DFT results

Within transition-state theory on HSE06-D3(BJ)//r2SCAN+rVV10, the etch step (*O)3SiF + H(g) → (*O)2SiHF + *O• (H• breaking the Si-O back bond, from the Si side) on α-cristobalite SiO2(101) with 4.9 F per nm² (1.63 nm² cell) (remark: this method missed its lab check on barriers; a lower path may exist; semilocal DFT tends to lower or remove radicals' barriers; the saddle may be that of another motion) is found to have a log10 of the elementary-step rate per free surface site in s⁻¹ from the gas at p = 1 Torr and T = 25 °C of -29.2, a log10 of the elementary-step rate per free surface site in s⁻¹ from the gas at p = 1 Torr and T = 250 °C of -14.5 and a log10 of the elementary-step rate per free surface site in s⁻¹ from the gas at p = 1 Torr and T = 600 °C of -6.8.
Within HSE06 on r2SCAN geometries, an O atom (bonded to 2 In and 2 Zn at 2.02 to 2.20 Å) (the lower in coupling of 2 such) in amorphous In-Zn oxide (In:Zn = 1:1) (defect-free, quenched sample 1) (remark: such values missed their lab check; a learned potential made the glass) is found to have a ¹⁷O quadrupolar coupling constant C_Q of -3.55 MHz.
the gas-phase dissociation Sn(CH2SiMe3)Cl3 → SnCl3 + CH2SiMe3 was studied in PBE0-D3(BJ)//ωB97X-D3(BJ) (remark: not checked against measurements), where its D_0 equals 2.92 eV.
An ordered monolayer of the amine C18H39N (R-NH2 → RNH2*, R = octadecyl) on clean anatase TiO2(101) surface was studied in BEEF-vdW on rev-vdW-DF2 geometries (remark: not checked against measurements; a small difference, which magnifies errors), where its reaction energy per additional molecule as coverage goes from 2.58 to 3.45 nm⁻² (negative if favourable) equals -1.9 eV and its reaction energy per additional molecule as coverage goes from 3.45 to 5.17 nm⁻² (negative if favourable) equals -1.6 eV.
An In atom (bonded to 4 O; 3.69 Å from the defect) at interstitial H (charge -1; as H on metal; nearest metals In at 1.9 Å, In at 1.9 Å, Zn at 3.0 Å, Ga at 3.3 Å and In at 3.4 Å) in a-InGaZnO (In:Ga:Zn = 2:2:1) was studied in r²SCAN (remark: not checked against measurements; a learned potential made the glass; usually not the lowest form at this charge; without the cell's charged background, about 0.2 eV higher per unit of positive charge; with the core hole its sign may differ), where its initial-state ΔBE(In 1s) vs. the In mean in the defect-free film equals 0.32 eV and its initial-state contribution to the In 1s binding energy shift, referenced to the same atom with no defect present equals -0.09 eV.
A phosphorus dopant on an oxygen site (PO) in β-Ga2O3 (charge +2, spin 1/2, on the O site with 3 Ga at a mean 1.91 Å, about C1 symmetry, nucleus: Ga with 5 O at 1.92 to 2.09 Å and 1 P at 2.38 Å, 2.38 Å from the atom with the most spin) was studied in DD-PBE0 on HSE06 geometries (remark: this charge is never the stable one; the isotropic part lacks core polarization), where its gallium-69 contact hyperfine constant equals 142 MHz and its Ga-69 dipolar hyperfine constant A_dip (A∥ = A_iso + 2A_dip) equals 13.8 MHz.
Within HSE06, F substituting for O in a stack of amorphous HfO2 sandwiched between TiN(001) electrodes, with 5.2 nm⁻² of excess O (in a-HfO2, 9.5 Å from the outermost atomic plane of the electrode at interface 1, coordinated by 4 Hf, 8.6×10¹³ cm⁻²) (remark: one site in one model) is found to have an equilibrium defect charge state at the electrode's Fermi level of 1 e, a Bader electrons gained by the electrode from the defect of 0.35, a d_min of the F atom (bond to Hf) of 2.2 angstrom and a Bader charge on F of -0.83 e.
Within transition-state theory on rev-vdW-DF2//r2SCAN+rVV10, the reaction O-H* + HfI4 → O-HfI3* + HI at a full inhibitor layer of butylphosphonic acid (bound by BuPO3H2 + OH* → PC4H10O3* + H2O; 3.3 per nm²) on OH-terminated amorphous HfO2 (6.7 OH nm⁻²) (supercell area 1.19 nm², p_gas = 10 Pa) (remark: not checked against measurements; from a constrained structure, not a true saddle; one patch of a glass that a learned potential made; the true top may be higher; with estimated vibrations) is found to have a log10(k/s⁻¹) from the adsorbed state at 250 °C of -0.4.